Crystal	Space group	System	Theory	Remark	Result
Si0.5Ge0.5(100), with OH on each dimer's Si and H on its Ge, on alternate sides of the row	-	N atom (in C8H25HfN4; bonded to H, 2 C and Hf) of reacted Hf(NMe2)4 (turned into C8H25HfN4 (with H from the slab, on O)), coverage 0.82 per nm²	r2SCAN+rVV10	one random arrangement of the alloy; other products may be lower	length of the N–H bond 1.02 Å; length of the N–C bond 1.47 Å; length of the N–Hf bond 2.49 Å; height above the topmost non-hydrogen atom of the adsorbate-free surface 1.8 Å
SiH2I2 adsorbate on the Si termination of CoSi2(111) with an existing CO adlayer (3.6 CO nm⁻²)	-	simulation cell of 1.12 nm² in the surface plane	rev-vdW-DF2	-	longest I-Si bond length in the adsorbate 2.46 Å; Si–H bond distance in the adsorbate 1.49 Å
α-cristobalite SiO2(101) with a single-silanol density of 4.9 nm⁻²	-	band of the O-H stretch of weakly hydrogen-bonded OH bonded to Si (the lower in wavenumber of 2 such; one mode per cell) at the reacting site before the step Sn-O-H* + HfCl4 → Sn-O-HfCl3* + HCl (earlier: SnCl4 binds at O-H and loses Cl as HCl, then H2O replaces the grafted group's Cl with OH, releasing HCl (three times)), lateral cell size 1.6 nm²	r2SCAN+rVV10	such values missed their lab check in r2SCAN+rVV10; rough for a hydrogen-bonded group	anharmonic wavenumber estimated from a Morse potential 3480 cm^-1
an extra Ir atom in amorphous Si2N2O	-	charge 0, mean over cells	r2SCAN+rVV10 on r2SCAN geometries	not checked against measurements; a learned potential made the glass; the guest binds to a flaw of the glass in some cells	Em (10 Å, from lowest-energy site) 3.57 eV
Si2CN4	#41	Se replacing N (Se_N), substitutional site 8b, coordination number 1 with C ligands, mean bond length at the site 1.21 Å	HSE	this method missed its lab check	maximum stable charge state 1 e; minimum stable charge state -1 e
(0001) surface of β-Si3N4 terminated by OH (6.0 nm⁻²) and NH (6.0 nm⁻²)	-	etch step (*N)2Si(OH)2 + H2O(g) → (*N)Si(OH)3 + *NH (H2O breaking the Si-N back bond; once the site has reacted with 1 H2O; the site also has a dative bond to *NH2), periodic slab with a lateral area of 1.50 nm²	RPBE//r2SCAN+rVV10	not checked against measurements; includes the relief of any strain from the step before; other bonds change too; the surface is metastable, as it has a lower form	energy of the product state with respect to the non-interacting reactants -1.59 eV
elementary step SiClN(C(CH3)(NCH3))(CH3)* → Cl* + SiN(C(CH3)(NCH3))(CH3)* on Sc/Si-terminated ScSi(010), axis setting c < a < b	-	-	RPBE//rev-vdW-DF2	not checked against measurements	ΔE_rxn (species adsorbed separately) -1.37 eV
AlN	-	O in an interstitial position (O_i), net spin moment: 0 μB for charge 0, 1 μB for charge -1	r²SCAN	one charge is never the lowest (negative U); such values missed their lab check	Franck–Condon shift dFC in charge state 0, from the geometry of charge state -1 2.34 eV
monoclinic HfO2	-	Y–Ta complex (Y_Hf–Ta_Hf), charge +1, spin 1/2, about C1 symmetry, nucleus: Y with 7 O at 2.16 to 2.37 Å, part of the defect, 2.37 Å from the atom with the most spin	PBEsol on HSE06 geometries	the isotropic part lacks core polarization	isotropic HFCC of ⁸⁹Y 2.07 MHz; anisotropic ⁸⁹Y hyperfine parameter b (A∥ = a + 2b) -0.05 MHz
Si	-	Te–Te complex (Te_Si–Te_Si), net spin moment: 0 μB for charge +2, 1 μB for charge +1	DD-r2SCAN	it has rearranged away from the named sites; such barriers missed their lab check, and real ones can be far lower	Marcus-theory energy barrier to electron capture, initial charge +2 0.88 eV
solid Fe2(C4H8Se2)(CO)6 (C4H8Se2 has SMILES CC(C[Se-])C[Se-])	-	molecular crystal, space group Pnma, 4 formula units per primitive cell	rev-vdW-DF2	-	d_avg(Fe–C) 1.766 Å; d_avg(Fe–Se) 2.391 Å; mean bridged Fe-Fe distance 2.538 Å; shortest intermolecular oxygen–carbon contact distance 3.08 Å; shortest intermolecular oxygen–hydrogen contact distance 2.62 Å; shortest intermolecular O···O distance 2.94 Å
amorphous ternary oxide containing gallium and zinc in a mole ratio of 1 to 2	-	Zn atom (bonded to 4 O; 2.45 Å from the defect) at interstitial H (charge -1; as a hydroxyl; nearest metals Ga at 2.3 Å, Zn at 2.4 Å, Ga at 2.6 Å, Ga at 2.7 Å and Zn at 2.8 Å)	LAK on r2SCAN geometries	such values missed their lab check; a learned potential made the glass; it may ionize in a larger cell; metals trap two of the electrons, and in HSE06 such forms are almost never as stable as charge +1	C_Q(⁶⁷Zn) -22.3 MHz
θ-Al2O3	-	diffusion of interstitial Co, path: the lowest for long-range travel along one line, charge 0	r²SCAN	not checked against measurements	migration energy ΔEm 0.10 eV
amorphous In-Ga oxide (In:Ga = 1:5)	-	Ga atom (bonded to 4 O; 3.80 Å from the defect) at an O vacancy (charge 0; the missing O was bonded to 3 Ga; nearest metals Ga at 1.5 Å, Ga at 1.6 Å, Ga at 2.3 Å, In at 3.5 Å and Ga at 3.7 Å)	r²SCAN	such values missed their lab check; a learned potential made the glass	⁷¹Ga QCC (C_Q) -26.5 MHz; electric field gradient asymmetry parameter 0.28
B1 PbS	-	Ru in an interstitial position (Ru_i)	r2SCAN+rVV10 with HSE06 band edges	a lower state may be missing; spin-orbit coupling matters here, and is left out; less sure for a partly filled d or f shell; this method missed its lab check	(2+/0) charge transition level above the VBM 0.39 eV; (2+/0) charge transition level below the CBM 0.41 eV
amorphous Ga-Zn oxide (Ga:Zn = 2:1)	-	O atom (bonded to 3 Ga and 1 Zn; to 2 Ga and 2 Zn without the defect; 2.42 Å from the defect) at an O vacancy holding one H (charge +1; as H on metal; the missing O was bonded to 3 Ga; nearest metals Ga at 1.8 Å, Ga at 1.9 Å, Ga at 2.8 Å, Ga at 3.5 Å and Ga at 3.7 Å)	r²SCAN	such values missed their lab check; a learned potential made the glass; includes a lasting rearrangement of the glass	¹⁷O quadrupolar coupling constant C_Q -1.82 MHz; electric field gradient asymmetry parameter 0.61